When triclinic SiO2 in No. 1 is calculated with non-SCC DFTB (tight binding), the relative energy vs. the C2 polymorph is 0.00 meV per atom.